Computed values

amorphous Ga-Zn oxide (Ga:Zn = 1:1), Zn atom (bonded to 4 O; 3.92 Å from the defect) at an O vacancy with one H 2.4 Å away (charge -1; as H on metal; the missing O was bonded to 1 Ga and 2 Zn; the metals nearest to the vacant site are Ga at 1.4 Å, Zn at 1.6 Å, Zn at 1.7 Å, Ga at 3.3 Å and Ga at 3.4 Å) by HSE06 on r2SCAN geometries (remark: such values missed their lab check; a learned potential made the glass; metals trap two of the electrons) -> ⁶⁷Zn NQCC (C_Q) -8.3 MHz
amorphous In-Zn oxide (In:Zn = 1:5), Zn atom (bonded to 4 O; 3.21 Å from the defect) at an O vacancy (charge 0; the missing O was bonded to 4 Zn; nearest metals Zn at 1.7 Å, Zn at 1.8 Å, Zn at 1.9 Å, Zn at 2.1 Å and Zn at 3.2 Å) by LAK on r2SCAN geometries (remark: such values missed their lab check; a learned potential made the glass; it may ionize in a larger cell) -> ⁶⁷Zn NQCC (C_Q) -14.0 MHz
amorphous Ga-Zn-O with Ga:Zn = 2:1, Zn atom (bonded to 4 O; 3.36 Å from the defect) at an O vacancy (charge 0; the missing O was bonded to 3 Ga; nearest metals Ga at 1.4 Å, Ga at 2.2 Å, Ga at 2.8 Å, Zn at 3.3 Å and Ga at 3.3 Å) by LAK on r2SCAN geometries (remark: such values missed their lab check; a learned potential made the glass) -> ⁶⁷Zn NQCC (C_Q) 21.0 MHz
amorphous In-Zn-O with In:Zn = 1:2, Zn atom (bonded to 4 O; 3.94 Å from the defect) at interstitial H (charge +1; as a hydroxyl; nearest metals Zn at 2.2 Å, Zn at 2.5 Å, In at 2.6 Å, In at 2.6 Å and In at 2.8 Å) by DFT-r2SCAN (remark: such values missed their lab check; a learned potential made the glass) -> ⁶⁷Zn NQCC (C_Q) 13.9 MHz, electric field gradient asymmetry parameter 0.76
amorphous Ga-Zn-O with Ga:Zn = 1:5, Zn atom (bonded to 4 O; 2.53 Å from the defect) at interstitial H (charge -1; as a hydroxyl; nearest metals Zn at 2.4 Å, Zn at 2.5 Å, Zn at 2.6 Å, Zn at 2.6 Å and Zn at 2.8 Å) by HSE06 on r2SCAN geometries (remark: such values missed their lab check; a learned potential made the glass; it may ionize in a larger cell; metals trap two of the electrons, and in HSE06 such forms are almost never as stable as charge +1; includes a lasting rearrangement of the glass) -> ⁶⁷Zn NQCC (C_Q) 26.3 MHz
amorphous In-Ga-Zn oxide (In:Ga:Zn = 2:1:3), Zn atom (bonded to 5 O; 3.30 Å from the defect) at an O vacancy (charge +2; the missing O was bonded to 2 In and 1 Zn; nearest metals In at 2.3 Å, In at 2.5 Å, Zn at 2.8 Å, Ga at 2.9 Å and Ga at 3.0 Å) by HSE06 on r2SCAN geometries (remark: such values missed their lab check; a learned potential made the glass) -> ⁶⁷Zn NQCC (C_Q) 35.2 MHz
In-Ga-Zn oxide (amorphous, 1:1:4 metal atomic ratio), Zn atom (bonded to 4 O at 1.97 to 2.01 Å), defect-free, quenched sample 5 by LAK on r2SCAN geometries (remark: such values missed their lab check; a learned potential made the glass) -> ⁶⁷Zn NQCC (C_Q) -11.2 MHz
amorphous Ga-Zn-O with Ga:Zn = 1:2, Zn atom (bonded to 4 O; 2.46 Å from the defect) at an O vacancy holding one H (charge -1; as H on metal; the missing O was bonded to 1 Ga and 2 Zn; nearest metals Zn at 1.5 Å, Ga at 1.6 Å, Zn at 1.9 Å, Ga at 3.2 Å and Zn at 3.2 Å) by DFT-r2SCAN (remark: such values missed their lab check; a learned potential made the glass; metals trap two of the electrons, and in HSE06 such forms are almost never as stable as charge +1) -> ⁶⁷Zn NQCC (C_Q) 25.6 MHz, electric field gradient asymmetry parameter 0.57